Simulation summary

Task: estimate the MACE-MPA-0 (machine-learned potential) result for Fe₃Co₂Ni₇ in No. 47.
Answer: formation energy -0.07 eV/atom

Task: estimate the r2SCAN meta-GGA result for a neutral vacancy on the bismuth sublattice (8-fold site) in Ba₄Bi₂O in No. 11 (supercell of 28 atoms).
Answer: net spin moment of the cell 1 μB

Q: What does PBEsol+D3(BJ) give for a sheet of orthorhombic SiP2 in Pnma (2 layers)?
A: The electron affinity is 4.32 eV.

Q: What does PBEsol+DMFT give for FeCo₂B₄ in No. 71?
A: The largest lasting moment of a d shell in the paramagnet is 0.779 μB, the largest instantaneous moment of a d shell is 1.858 μB and the mass enhancement of the quasiparticles is 1.673.

Q: What does HISS give for a (010)-oriented film of IrAsTe (thickness: approx. 12 Å)?
A: The calculated band gap is 1.38 eV.

Task: estimate the HSE06 hybrid DFT result for a neutral vacancy on the platinum sublattice in TiMo₅PtAl in No. 25 (supercell of 32 atoms) (remark: doubtful: the average over energy may be far from the value at the Fermi level itself, and can even change the other way).
Answer: density of states within about 0.4 eV of the Fermi level 0.710 states/eV per atom

Task: estimate the HISS+SOC result for In4Ga2SbP5 in C2.
Answer: mean electron effective mass 0.10 m_e

Experiment gives Ba2MgSi2O7 (phase not stated) a band gap of 7.44 eV (approximate, host of Eu-doped phosphor, photoluminescence excitation).
Task: estimate the r2SCAN meta-GGA result for melilite-type barium magnesium disilicate.
Answer: calculated widest gap near the Fermi level 5.204 eV and calculated gap between filled and empty levels 5.204 eV

Q: What does DFT-LDA give for C substituting for N (site 4 of 4) in TiMo7N8 in P-6m2 (12.5% C)?
A: The density of states within about 0.4 eV of the Fermi level is 0.455 states/eV per atom.

Q: What does GW (G0W0 from r²SCAN) give for the (100) surface of Ag2Al2SSe3 in C2 (5.4 Å film)?
A: The calculated smallest direct gap is 4.027 eV.

Q: What does HSE06 hybrid DFT give for HfTiAuCu(110) in No. 99 (9.3 Å thick film)?
A: The work function is 4.42 eV.

Q: What does r2SCAN meta-GGA give for SrAuBi(11-20) in No. 186 (7.2 Å thick film) (remark: doubtful: the gap is so narrow that the bands may be crossed or inverted)?
A: The calculated band gap is 0.12 eV.